SiH3(NMe2) adsorbed on α-cristobalite SiO2(101) with 4.9 Si-H per nm², molecular adsorption, coverage 0.61 nm⁻² by r2SCAN+rVV10 → shortest nonbonded distance from adsorbate H to surface Si 2.98 Å